DFT results

bare cubic-phase TaN(100) with a distortion, reaction Ru(dmbd)(CO)3 → RuC9H10O3* (in which its C bonds to the surface's N; Ru(dmbd)(CO)3 = tricarbonyl(2,3-dimethylbutadiene)ruthenium), A = 1.54 nm², P = 10 Pa; transition-state theory on optB88-vdW//r2SCAN+rVV10 (remark: r2SCAN+rVV10 missed its lab check on sticking probabilities; a structure isn't fully relaxed; includes a rearrangement of the surface; its electronic state is in doubt; the adsorbed molecule has a nearly broken bond; the ideal slab's distortion is peculiar to this cell; the product can fall back, so it assumes a further step that takes 1 s; with estimated vibrations); log10(r_net / s⁻¹) per site at 150 °C, competing reactions neglected: -6.0; log10(r_net / s⁻¹) per site at 250 °C, competing reactions neglected: -4.7; log10(r_net / s⁻¹) per site at 350 °C, competing reactions neglected: -3.9; log10(r_net / s⁻¹) per site at 450 °C, competing reactions neglected: -3.3
clean molybdenum (110) surface, reaction Mo(MeCp)(CO)2(NO) → O* + C8H7MoNO2* (Mo(MeCp)(CO)2(NO) = dicarbonyl(methylcyclopentadienyl)(nitrosyl)molybdenum) at a full inhibitor layer of aniline (bound by aniline → C6H6N* + ½ H2; 2.6 per nm²), A = 1.54 nm², P = 10 Pa; transition-state theory on rev-vdW-DF2//r2SCAN+rVV10 (remark: not checked against measurements; a spectator ligand has slipped on or left its metal; other bonds change too; the inhibitors move aside, over an unknown barrier; the product can fall back, so it assumes a further step that takes 1 s; with estimated vibrations); log10(r_net / s⁻¹) per site at 150 °C, competing reactions neglected: -3.7; log10(r_net / s⁻¹) per site at 250 °C, competing reactions neglected: -5.8; log10(r_net / s⁻¹) per site at 350 °C, competing reactions neglected: -7.7
hydroxyl-covered wurtzite ZnO(0001) (bridging OH coverage 5.6 nm⁻²), reaction [C6H6N]* + HfCl4 → Cl* + [C6H6N]HfCl3 at a full inhibitor layer of aniline (bound by aniline + OH* → C6H6N* + H2O; 4.9 per nm²), less one molecule per cell,, A = 1.44 nm², P = 10 Pa; transition-state theory on optB88-vdW//r2SCAN+rVV10 (remark: not checked against measurements; from a constrained structure, not a true saddle; in the adsorbed product the ligand only bridges to the surface; the constraint may raise the top; the polar slab has an unscreened field; with estimated vibrations); log10(r_net / s⁻¹) per site at 150 °C, competing reactions neglected: -8.9; log10(r_net / s⁻¹) per site at 250 °C, competing reactions neglected: -7.4; log10(r_net / s⁻¹) per site at 350 °C, competing reactions neglected: -6.4
amorphous SiO2 with 4.1 OH per nm², reaction C2H6ClSi* + H2 → C2H7ClSi + H* at a full inhibitor layer of dichlorodimethylsilane (bound by SiMe2Cl2 + H* → SiC2H6Cl* + HCl; 2.8 per nm²), 1.45 nm² cell, gas at 10 Pa; transition-state theory on rev-vdW-DF2//r2SCAN+rVV10 (remark: r2SCAN+rVV10 missed its lab check on layers' densities and losses; one patch of a glass that a learned potential made; the loss may only thin the layer; the slab has a lower form); log10(r_net / s⁻¹) per site at 150 °C, competing reactions neglected: -27.2; log10(r_net / s⁻¹) per site at 250 °C, competing reactions neglected: -21.6; log10(r_net / s⁻¹) per site at 350 °C, competing reactions neglected: -17.8; log10(r_net / s⁻¹) per site at 450 °C, competing reactions neglected: -15.0